First-principles data

Formula  System  Theory  Remark  Energy change from the stoichiometric interface (relative to O2 at 0 K, uncorrected) [eV per O added]
ferroelectric o-phase (Pca21) Hf0.5Zr0.5O2 (001) layer between two grounded Mo (110) contacts  monodomain layer 8 cation planes thick, ordered cation sublattice, abrupt junctions, bcc Mo strained to be commensurate with the layer, P measured from cubic fluorite, O-rich upper interface (1/6 extra per outermost cation), polarized away from it  LDA on r²SCAN+rVV10 geometries  not checked against measurements; includes any change in the interface's reconstruction  -4.38